aqueous [Mn(HNO3)(OH)(H2O)4]²⁺, octahedral, quintet, ligand bound by 1 O, protonated at O; ligand, in any protonation state: nitrate by ωB97M-V/SMD//B3LYP-D4 with no outer waters => Wiberg bond order from Mn to the ligand's O 0.13, Wiberg bond order from Mn to hydroxide 0.67, lowest Wiberg bond order from Mn to water 0.21, highest Wiberg bond order from Mn to water 0.30